First-principles data

Formula; Space group; Functional; Heat of formation [eV per atom]
columbite-type MnTa₂O₆; -; r²SCAN+U; -3.00
BaSbO2Cl; Cmcm; r2SCAN; -2.33